Calculated properties

Within SCAN, Al₃Co₂W [P4/mmm] is found to have a volume per atom of 12.4 A^3/atom.
Within HSE, Cd2OSe [I-42d] (at 8 GPa) is found to have a volume per atom of 19.9 A^3/atom.